Calculated properties

Crystal & Symmetry & Method & Remark & Result \\
\hline
Sr$_2$MgZn & No. 123 & PET-OMat-S (machine-learned potential) & without LO-TO splitting & top optical phonon 156 cm⁻¹ \\
In$_4$GaPSb$_4$ & No. 160 & r2SCAN & - & energy of formation -0.23 eV per atom \\